First-principles data

[PET-OMAD-S+D3(BJ) (machine-learned potential)] MgY₂HfO₆ (space group R3̄): GH = 61.61 GPa, E_Hill = 155.4 GPa, C11 = 320.5 GPa, C12 = 134.6 GPa, C13 = 39.93 GPa, C33 = 102.6 GPa
[HSE06] Cd₂AlAsN₄ (space group Pmn2₁): calculated bandgap = 2.0 eV
[r²SCAN+D3(BJ)-ATM] Lu₅N₄ (space group R3̄m): density of states within about 0.2 eV of the Fermi energy = 0.320 states/eV per atom
[PBEsol] Ta2TiWC3 (space group R3m): density of states within about 0.2 eV of the Fermi energy = 0.492 states/eV per atom, GH = 131.8 GPa, E_Hill = 343.8 GPa, C11 = 488.3 GPa, C12 = 142.2 GPa, C13 = 224.4 GPa
[r2SCAN] TiTaNb₂Ge₂ (space group P4mm): lowest optical phonon frequency at Γ (imaginary shown as negative) = 64.34 cm-1
[r2SCAN] Lu₃ScTe₃O₄ (space group Amm2): ΔHf = -2.7 eV per atom
[HSE06] Pd₇Ir (space group Fm3̄m): ΔHf = 0.1 eV per atom
[PET-OMAD-S (machine-learned potential)] Cd₂Hg₂SeTe₃ (space group R3m): lowest optical phonon frequency at Γ (imaginary shown as negative) = 15.41 cm-1
[PBEsol] potassium tantalum oxide (space group Cmmm): Debye characteristic temperature from elastic data = 434.4 K; vs observed: KTaO3 (Pm-3m): Debye temperature 311 K (single crystal)
[r2SCAN] SnPb₃S₈ (space group P422): density of states within about 0.4 eV of the Fermi energy = 0.022 states/eV per atom
[PBEsol] HfTaAsP (space group P6̄m2): ΔHf = -0.9 eV per atom
[PBEsol] B2 MnPd (space group Pm3̄m), -1% biaxial strain in the (110) plane (remark: not the ground state; without LO-TO splitting): highest optical phonon frequency at Γ = 224 cm-1
[GFN1-xTB (tight binding)] B₂NP (space group I4̄2d), at 3 GPa: cell volume per atom = 9 Å³/atom
[HSE06+BSE] Li₇TaO₆ (space group R3): binding energy Eb of the lowest-energy direct exciton = 1.913 eV, E_opt (first bright exciton) = 4.285 eV, index of refraction n at a wavelength of 589 nm accounting for electron-hole attraction = 2.000
[MACE-MPA-0 (machine-learned potential)] Mg₃InGe₈ (space group R3̄m): incompressibility = 47 GPa
[PBEsol] ordered Hf₀.₅Zr₀.₅O₂ (space group Pmmn), +2.25% shear strain between [010] and [100]: E(ε) − E(0) = 3.026 meV atom⁻¹, shear stress = 3.908 GPa